Computed values

formula	system	method	remark	result
perovskite CaTiO3 with 1 Ga for Ti and 1 interstitial H in 8 formula units	lowest arrangement found, stress-free, space group P1, pseudocubic axes a ≤ b ≤ c, single domain at 0 K and fixed strain	LDA	the same calculation in r2SCAN+rVV10 missed its lab check; the cell is polar, so this may be a frozen ferroelectric's response; r2SCAN+rVV10 overestimates undoped CaTiO3's permittivity	average static dielectric constant 103; static relative permittivity along the a axis 74.1; zero-frequency dielectric constant for E ∥ b 102; static permittivity parallel to the c axis 133
gaseous SeO	name: selenium monoxide	ωB97M-V//ωB97X-D3(BJ)	-	Se-centred 4p character of the orbital holding the additional electron in the structurally relaxed anion 62 %; O-centred 2p character of the orbital holding the additional electron in the structurally relaxed anion 35 %; RMS orbital radius of the additional electron in the relaxed negative ion 1.7 Å
an O vacancy near the interface of amorphous Al2O3 on amorphous InGaZnO4	2.0 Å into the amorphous Al2O3 from interface 1, total charge +1, reaction: H in the O vacancy → the vacancy + H on a nearby anion	HISS	one path at one site in one model; not checked against measurements	forward reaction barrier 2.57 eV
a 5-layer stack of BN in Ab Ca Bc Ca Ab stacking	sites lettered from the bottom, anions in capitals	rev-vdW-DF2	not checked against measurements	interlayer spacing between layers 1 and 2 from the bottom (nearest atomic planes) 3.272 Å; interlayer spacing between layers 2 and 3 from the bottom (nearest atomic planes) 3.258 Å; interlayer spacing between layers 3 and 4 from the bottom (nearest atomic planes) 3.258 Å; interlayer spacing between layers 4 and 5 from the bottom (nearest atomic planes) 3.272 Å